{"formula": "Y2Mg3As4", "sg": "P-43m, No. 215", "case": "+1.5% biaxial strain in the (001) plane", "xc": "PBE", "conduction-band effective mass [m_0]": 0.44}
{"formula": "WCdPb2O6", "sg": "Imm2, No. 44", "xc": "LDA+U", "remark": "doubtful", "conduction-band effective mass [m_0]": 1.79}